DFT results

## α-cristobalite SiO2(101) with 4.9 single silanols per nm², band of the Si-O stretch of OH bonded to Si (mixed with the bend of OH bonded to Si; motion of the slab's own bonds; the higher in wavenumber of 2 such; 2 modes per cell) at the reacting site after the step O-SiMe3* + AlMe2(OiPr) → O-AlMe(OiPr)* + SiMe4 (earlier: SiMe3(NMe2) binds at O-H and loses NMe2 as HNMe2), 1.6 nm² cell
r2SCAN+rVV10 results
remark: the product may have lower forms
mean length of the stretching bonds: 1.609 Å
Cartesian force constant between the bond's two atoms (along the bond): 29.1 eV/Å²
share of the named motion in the band: 53 %

## Si(100)-(2×1), with one H on each dimer atom, band of the symmetric C-H stretch of CH3 bonded to C (6 modes per cell) at the reacting site after the step Si-H* + Mo(NtBu)2(NMe2)2 → Si-Mo(NtBu)2(NMe2)* + HNMe2, 1.2 nm² cell
r2SCAN+rVV10 results
remark: the product may have lower forms
mean length of the stretching bonds: 1.093 Å
Cartesian force constant between the bond's two atoms (along the bond): 29.7 eV/Å²

## Ru(0001), with a quarter layer of O in hcp hollows (2×2), band of the antisymmetric C-H stretch of CH3 bonded to Pt (6 modes per cell) at the reacting site after the step Pt(MeCp)Me3 → C9H15Pt* + H* (Pt(MeCp)Me3 dissociates at a C-H bond of the ring's methyl), 1.0 nm² cell
rev-vdW-DF2 results
remark: the product may have lower forms
mean length of the stretching bonds: 1.101 Å

## β-Si3N4(0001) with surface densities of 6.0 nm⁻² for NH2 and 6.0 nm⁻² for NH, band of the Si-N stretch of NH2 bonded to Si (mixed with the motion of the slab's own bonds; one mode per cell) at the reacting site before the step N-H* + SiHCl3 → N-SiHCl2* + HCl, computational cell 1.5 nm² in area
r2SCAN+rVV10 results
mean length of the stretching bonds: 1.728 Å
Cartesian force constant between the bond's two atoms (along the bond): 20.2 eV/Å²
share of the named motion in the band: 79 %